First-principles data

MnOF in C2/m / hybrid DFT (HSE06) / high-frequency dielectric constant: 4.09 / RI: 2.02 / birefringence: 0.601 / reflectance R (hν < Eg): 0.115 / electronic polarizability volume: 4.05 Å³ per formula unit
MgNb2O6 in Pbcn / DFT (r2SCAN) / high-frequency dielectric constant: 4.56 / ionic contribution to the dielectric constant: 17.2 / RI: 2.14 / birefringence: 0.200 / reflectance R (hν < Eg): 0.131 / electronic polarizability volume: 13.2 Å³ per formula unit
olivine-type NaTbGeO4 / DFT (r2SCAN) / high-frequency dielectric constant: 3.09 / ionic contribution to the dielectric constant: 5.36 / RI: 1.76 / birefringence: 0.048 / reflectance R (hν < Eg): 0.076 / electronic polarizability volume: 9.59 Å³ per formula unit
K3La(AsO4)2 in P21 / hybrid DFT (HSE06) / high-frequency dielectric constant: 2.78 / RI: 1.67 / birefringence: 0.045 / reflectance R (hν < Eg): 0.063 / electronic polarizability volume: 19.8 Å³ per formula unit
NaGdMgWO6 in P21 / hybrid DFT (HSE06) / high-frequency dielectric constant: 3.82 / RI: 1.96 / birefringence: 0.060 / reflectance R (hν < Eg): 0.104 / electronic polarizability volume: 13.4 Å³ per formula unit
Sr2HfO4 in P42/ncm / hybrid DFT (HSE06) / high-frequency dielectric constant: 3.58 / RI: 1.89 / birefringence: 0.002 / reflectance R (hν < Eg): 0.095 / electronic polarizability volume: 11.8 Å³ per formula unit
CsBa2SnS4Cl in I4/mcm / r2SCAN and r2SCAN+rVV10 / high-frequency dielectric constant: 4.28 / ionic contribution to the dielectric constant: 5.60 / RI: 2.07 / birefringence: 0.137 / reflectance R (hν < Eg): 0.121 / electronic polarizability volume: 33.6 Å³ per formula unit
PtSnS in Pca21 / hybrid DFT (HSE06) / high-frequency dielectric constant: 15.6 / RI: 3.95 / birefringence: 0.113 / reflectance R (hν < Eg): 0.355 / electronic polarizability volume: 11.6 Å³ per formula unit